Calculated properties

rhombohedral Y8ZnAs3Te4 in R-3m, Si dopant on an As site, 1 out of 6 by r²SCAN → substitutional energy 1.83 eV